Within HSE06 on r2SCAN geometries, an O atom (bonded to 2 In and 1 Zn; to 3 In and 1 Zn without the defect; 3.67 Å from the defect) at interstitial H (charge +1; as a hydroxyl; nearest metals In at 2.6 Å, In at 2.6 Å, In at 2.6 Å, In at 2.8 Å and Zn at 2.8 Å) in amorphous In-Zn mixed oxide with a molar In-to-Zn ratio of 5:1 (remark: such values missed their lab check; a learned potential made the glass; includes a lasting rearrangement of the glass) is found to have a quadrupole coupling C_Q of ¹⁷O of 5.58 MHz.
Within optB88-vdW//rev-vdW-DF2, CH$_{3}$C(CH)O* → CH$_{3}$CCH* + O* on Co/Si-terminated CoSi$_{2}$(110) (remark: not checked against measurements) is found to have a reaction energy (each species adsorbed separately) of -1.11 eV.
A pair made of a vacant oxygen site and a scandium atom occupying a hafnium lattice site in monoclinic hafnium oxide (O site with Hf coordination number 3 and average bond distance 2.08 Å, supercell moment 1 μB for charge +2, 0 μB for charge +1) was studied in DFT-HSE06 (remark: the host itself traps this carrier about as well), where its transition level above valence band (+2/+1) equals 0.25 eV and its transition level below conduction band (+2/+1) equals 5.46 eV.
A random atom in amorphous indium gallium zinc oxide with an atomic ratio of In:Ga:Zn = 1:3:6 (defect-free) was studied in HSE06 ΔSCF on r2SCAN geometries (remark: not checked against measurements; a learned potential made the glass), where its core-level O 1s binding-energy shift (relative to its element's mean in the defect-free film, mean over the 9 sites where it's bonded to 1 Ga and 2 Zn) equals -0.18 eV, its core-level O 1s binding-energy shift (relative to its element's mean in the defect-free film, mean over the 9 sites where it's bonded to 1 Ga and 3 Zn) equals 0.01 eV, its core-level O 1s binding-energy shift (relative to its element's mean in the defect-free film, mean over the 3 sites where it's bonded to 1 In and 2 Ga) equals 0.29 eV, its core-level O 1s binding-energy shift (relative to its element's mean in the defect-free film, mean over the 6 sites where it's bonded to 1 In, 1 Ga and 1 Zn) equals -0.12 eV, its core-level O 1s binding-energy shift (relative to its element's mean in the defect-free film, mean over the 7 sites where it's bonded to 1 In, 1 Ga and 2 Zn) equals -0.03 eV and its core-level O 1s binding-energy shift (relative to its element's mean in the defect-free film, mean over the 3 sites where it's bonded to 1 In and 2 Zn) equals -0.77 eV.